AgSn4Sb5 (I4/mmm, no. 139), neutral Sn-on-Ag antisite, 50-atom supercell by vdW-DF → electronic DOS in a window of about ±0.4 eV centered on the Fermi energy 0.474 states/eV per atom
Mn3Ni (I4/mmm) by PBEsol (remark: doubtful) → electronic DOS in a window of about ±0.4 eV centered on the Fermi energy 1.149 states/eV per atom, spin polarization near E_F 24.17 %, maximum local spin moment 1.405 μB
Ca5Ir3O12 (P-62m), Sr substituting for Ca (6-fold site), 1 in 10 by PBEsol → electronic DOS in a window of about ±0.4 eV centered on the Fermi energy 0.528 states/eV per atom
Ca2IrAgC (P4/mmm), neutral Ir vacancy, 30-atom cell by r2SCAN → electronic DOS in a window of about ±0.4 eV centered on the Fermi energy 0.349 states/eV per atom